DFT results

* monoclinic Na₂BiInS₄ (space group P2/m): PBEsol average electron effective mass 0.24 m_0